Calculated properties

At the r2SCAN+U level, a (10-11)-oriented surface of rhodochrosite (manganese carbonate) in R-3c (terminated by half a layer of MnO2 over CO, from the bulk band edges) shows an ionization energy of 6.0 eV.

At the r²SCAN level, Ca_{Hf}-Sn_{Hf} in monoclinic hafnium oxide in P21/c shows a lowest total energy found for defects 4.54 Å apart minus that of the nearest pair in the -2 charge state of 0.08 eV.

According to HSE, a random alloy of Ga1.875Sb0.125O3 in C2/m has a theoretical Eg^SOC of 2.23 eV.

According to r²SCAN, P_{C}-H_{i} in 4H-silicon carbide in P63mc has a metastable (2+/+) double donor level above the valence band of 1.34 eV and a metastable (+/0) donor level above the valence band of 0.11 eV.

According to r2SCAN+rVV10, InLaBa2Te5(010) in Cmc21 (terminated by Te over Te) has a surface relaxation Δz of the outer Te atoms (relative to the slab center, outward positive) of -0.04 Å.

At the r2SCAN+rVV10 level, Mn3Sb4N4H10O2S8(010) in P-1 (terminated by Mn over HS) shows a scalar surface stress ½ Tr f (positive if tensile) of -1.1 N/m.

At the r2SCAN with HSE06 band edges level, the V_{Cu} defect in ordered CuBSe0.5S1.5 in C2 (in the growth regime where the defect forms most readily) shows a ΔHf (EF = E_VBM + Eg/2) of -0.49 eV.

At the r2SCAN+rVV10 level, the (11-1) surface of C8H8Br2CoN2S2 in C2/c (ending in H over H and C) shows a surface relaxation Δz of the outer H atoms (relative to the slab center, outward positive) of 0.28 Å.

At the r2SCAN with HSE06 band edges level, Mg on Ga's site in GaPSeS3 in P1 (remark: further charges may be stable) shows a no. of unpaired electrons for defect charge 0 of 1 and a no. of unpaired electrons for defect charge -1 of 0.00.

According to r²SCAN, Cu2LiSi(111) in Fm-3m (terminated by half a layer of Li over Cu) has a surface energy γ of 1.1 J/m2.

At the r2SCAN with HSE06 band edges level, the Mg_{i} defect in magnesium cyanamide (MgCN2) in R-3m shows a photoluminescence linewidth at 300 K for recombination of a conduction-band electron with the defect in charge state +2 of 0.81 eV.

According to r2SCAN+rVV10 with HSE06 band edges, the C_{P} defect in BaP3 in C2/m (most favourable growth environment for this defect, position 4i, (x, y, z) = (0.41, 0, 0.02)) has a ΔHf (EF = E_VBM + Eg/2) of 2.10 eV.